First-principles data

Calculations on GeTe(100) [Fm-3m] on Cu2CdGeSe4(001) [I-42m] with r²SCAN+rVV10 with HSE06 band edges yield a hole barrier from GeTe into Cu2CdGeSe4 of 0.77 eV and an electron barrier from Cu2CdGeSe4 into GeTe of 0.22 eV.

With r²SCAN+rVV10, we obtain for ZrOS(100) [P213] covered by Lu(10-10) [P63/mmc] (remark: this method failed a lab check: work of separation) an ideal work of separation of 3.12 J/m2.

Calculations on crystalline TaTiC2/a-Al2O3, with 2 O/nm² at the interface with DFT-r2SCAN (remark: a learned potential made the glass; this method failed its lab check) yield an eWF of 5.805 eV.

With r²SCAN+rVV10, we obtain for MgBe2N2(0001) [P-3m1] covered by BaCu2O2(100) [I41/amd] an ideal work of separation of 0.99 J/m2, a smallest cross-interface atomic separation of 1.66 Å and an interface dipole Δ of -0.88 eV.

Calculations on ScAlO3(100) [Pnma] contacted by TmAu(110) [Pm-3m] with r²SCAN+rVV10 with HSE06 band edges (remark: this method failed a lab check: a barrier's change between two metals on one substrate; 4f levels left out) yield a Schottky barrier Φn of 1.65 eV and a Schottky barrier Φp of 4.89 eV.

Calculations on C2/c GdNbO4(010) on Pmc21 InGaN2(010) [wurtzite (10-10)] with r²SCAN+rVV10 with HSE06 band edges (remark: 4f levels left out) yield a hole barrier from GdNbO4 into InGaN2 of -2.33 eV and an electron barrier from InGaN2 into GdNbO4 of 1.26 eV.

Experiment gives Ni on ZrO2 a Schottky barrier for electrons of 3.2 eV (ALD film on (100) Si, internal photoemission). With r²SCAN+rVV10 with HSE06 band edges, we obtain for Ni(001) on ZrO2(110) (polar orthorhombic hafnia structure) a Schottky barrier Φn of 2.49 eV.

With DFT-r2SCAN, we obtain for Ru2Si in contact with Si(100), with Sb segregated at the interface an interface energy per unit area of 0.03 J/m2.

Calculations on VGe2 on 4H-SiC(0001) with DFT-r2SCAN yield an interface energy per unit area of 2.06 J/m2.

Calculations on Al4CO4(110) [Cmc21] covered by Nb3Si2(110) [P4/mbm] with r²SCAN+rVV10 (remark: this method failed a lab check: work of separation) yield an ideal work of separation of 1.66 J/m2.

With r²SCAN+rVV10, we obtain for SrMoO4(101) [I41/a] covered by Ti2AlC(0001) [P63/mmc] a smallest cross-interface atomic separation of 1.97 Å and an interface dipole Δ of 2.97 eV.

Calculations on V2B3 in contact with Ge(111) with r²SCAN with HSE06 band edges (remark: this method failed its lab check) yield a Schottky barrier Φn of 0.74 eV and a Schottky barrier Φp of -0.09 eV.

With r²SCAN+rVV10, we obtain for Cu3Au(111) on CaF2(110) (fluorite structure) a film–substrate separation of 2.37 Å.

Calculations on CoSi in contact with GaN(10-10) with r²SCAN with HSE06 band edges (remark: this method failed its lab check) yield a Schottky barrier Φn of 1.13 eV and a Schottky barrier Φp of 2.02 eV.

With DFT-r2SCAN, we obtain for LaSi in contact with Si(100), with Al segregated at the interface an interface energy per unit area of 0.47 J/m2.

With r²SCAN+rVV10 with HSE06 band edges, we obtain for LaAlO3(110) [Pm-3m] on InAs(110) [F-43m] a hole barrier from LaAlO3 into InAs of -2.70 eV and an electron barrier from InAs into LaAlO3 of 1.88 eV.

Calculations on Ca3PN(110) [Pm-3m] contacted by Co2MnSi(110) [Fm-3m] with r²SCAN+rVV10 with HSE06 band edges (remark: this method failed a lab check: a barrier's change between two metals on one substrate) yield a Schottky barrier Φn of 1.52 eV and a Schottky barrier Φp of 0.09 eV.

With r²SCAN+rVV10, we obtain for Pnma GeS(100) on P-3m1 TiS2(0001) an ideal work of separation of 0.36 J/m2, a smallest cross-interface atomic separation of 3.14 Å and an interface dipole Δ of -0.98 eV.

Calculations on NiSi2(001) film on Si(001) substrate, Sc on the Ni site at the interface (sheet concentration of 1.69×10¹⁴ atoms/cm²) with DFT-r2SCAN (remark: another sort of site lies lower; the Fermi level reaches a band edge; a lone dopant may differ; an idealized interface; this method failed its lab check) yield an electron Schottky barrier height shift, doped minus undoped of -0.22 eV.

Calculations on P42/mbc PdSe(110) on C2/m HgCdO2(11-1) with r²SCAN+rVV10 yield an ideal work of separation of 0.33 J/m2, a smallest cross-interface atomic separation of 1.84 Å and an interface dipole Δ of 0.56 eV.

With r²SCAN+rVV10, we obtain for AgGaS2(103) [I-42d] covered by CuGaSe2(103) [I-42d], coincidence cell 2 a work of separation W_sep of 1.57 J/m2, a min. cross-interface atomic distance of 2.29 Å and an interface dipole Δ of -0.63 eV.

Calculations on Cs2TeCl6(100) [Fm-3m] covered by V3Si(100) [Pm-3n] with r²SCAN+rVV10 yield a smallest cross-interface atomic separation of 2.34 Å and an interface dipole Δ of 0.36 eV.

Calculations on the InSb/CdTe heterojunction (substrate: InSb(110)) with HSE06 + spin-orbit coupling (remark: this method failed a lab check: barrier for electrons) yield an electron barrier from InSb into CdTe of 0.482 eV.

Calculations on Fm-3m ZrO2(111) on P-421m BaS3(100) with r²SCAN+rVV10 with HSE06 band edges yield a hole barrier from ZrO2 into BaS3 of -2.21 eV and an electron barrier from BaS3 into ZrO2 of 0.33 eV.